Computed values

At the r2SCAN+U level, Co2MgO8V2 (C2/m) shows a volumetric swelling on lithium uptake of 0.3 %, an average open-circuit voltage (OCV) for Li insertion of 2.36 V, an avg. E_bind of interstitial Li of 2.36 eV per atom, a decomposition energy after filling with lithium (negative if stable) of 41 meV per atom and an average lithium insertion voltage of 2.36 V.
At the r2SCAN+U level, MoO5P (Cc) shows a volumetric swelling on lithium uptake of 8.7 %, an average open-circuit voltage (OCV) for Li insertion of 3.28 V, an avg. E_bind of interstitial Li of 3.28 eV per atom, a moles of Li atoms taken up per mole of host formula units of 1 and a decomposition energy after filling with lithium (negative if stable) of 12 meV per atom.
According to r2SCAN+U, CaFeF5 (C2/c) has a volumetric swelling on lithium uptake of 7.6 %, an average open-circuit voltage (OCV) for Li insertion of 2.89 V, an avg. E_bind of interstitial Li of 2.89 eV per atom, a moles of Li atoms taken up per mole of host formula units of 1 and a decomposition energy after filling with lithium (negative if stable) of 81 meV per atom.
According to r2SCAN+U, As2CrO7 (P21/c) has a volumetric swelling on lithium uptake of 7.8 %, an average open-circuit voltage (OCV) for Li insertion of 4.58 V, an avg. E_bind of interstitial Li of 4.58 eV per atom, a moles of Li atoms taken up per mole of host formula units of 1 and a decomposition energy after filling with lithium (negative if stable) of 26 meV per atom.
At the r2SCAN+U level, BiFeF6 (R-3) shows a volumetric swelling on lithium uptake of 3.1 %, an average open-circuit voltage (OCV) for Li insertion of 3.26 V, an avg. E_bind of interstitial Li of 3.26 eV per atom, a moles of Li atoms taken up per mole of host formula units of 1 and a decomposition energy after filling with lithium (negative if stable) of 67 meV per atom.
At the r2SCAN+U level, trirutile iron tellurate shows a volumetric swelling on lithium uptake of 11.9 %, an average open-circuit voltage (OCV) for Li insertion of 2.33 V, an avg. E_bind of interstitial Li of 2.33 eV per atom, a moles of Li atoms taken up per mole of host formula units of 2 and a decomposition energy after filling with lithium (negative if stable) of 126 meV per atom.
At the r2SCAN+U level, NiCrO4 (Cmcm) shows a volumetric swelling on lithium uptake of 3.8 %, an average open-circuit voltage (OCV) for Li insertion of 3.00 V, an avg. E_bind of interstitial Li of 3.00 eV per atom, a moles of Li atoms taken up per mole of host formula units of 1 and a decomposition energy after filling with lithium (negative if stable) of 70 meV per atom.
At the r2SCAN+U level, rhombohedral iron(III) fluoride shows a volumetric swelling on lithium uptake of 3.5 %, an average open-circuit voltage (OCV) for Li insertion of 3.30 V, an avg. E_bind of interstitial Li of 3.30 eV per atom, a moles of Li atoms taken up per mole of host formula units of 0.5 and a decomposition energy after filling with lithium (negative if stable) of 26 meV per atom.
At the r2SCAN+U level, MnO8P2Sr (C2/c) shows a volumetric swelling on lithium uptake of 9.2 %, an average open-circuit voltage (OCV) for Li insertion of 3.55 V, an avg. E_bind of interstitial Li of 3.55 eV per atom, a decomposition energy after filling with lithium (negative if stable) of 31 meV per atom and an average lithium insertion voltage of 3.55 V.
At the r2SCAN+U level, Li2Mn2NiO8Ti (C2/m) shows a volumetric swelling on lithium uptake of 3.9 %, an average open-circuit voltage (OCV) for Li insertion of 2.69 V, an avg. E_bind of interstitial Li of 2.69 eV per atom, a decomposition energy after filling with lithium (negative if stable) of 29 meV per atom and an average lithium insertion voltage of 2.69 V.
According to r2SCAN+U, murdochite-type Mg6MnO8 has a volumetric swelling on lithium uptake of 1.1 %, an average open-circuit voltage (OCV) for Li insertion of 2.36 V, an avg. E_bind of interstitial Li of 2.36 eV per atom, a decomposition energy after filling with lithium (negative if stable) of 13 meV per atom and an average lithium insertion voltage of 2.36 V.
At the r2SCAN+U level, F6NiTi (R-3) shows a volumetric swelling on lithium uptake of 2.5 %, an average open-circuit voltage (OCV) for Li insertion of 2.63 V, an avg. E_bind of interstitial Li of 2.63 eV per atom, a moles of Li atoms taken up per mole of host formula units of 1 and a decomposition energy after filling with lithium (negative if stable) of 53 meV per atom.
According to r2SCAN+U, CoAl2F9 (P-3m1) has a volumetric swelling on lithium uptake of -3.6 %, an average open-circuit voltage (OCV) for Li insertion of 4.55 V, an avg. E_bind of interstitial Li of 4.55 eV per atom, a moles of Li atoms taken up per mole of host formula units of 1 and a decomposition energy after filling with lithium (negative if stable) of 67 meV per atom.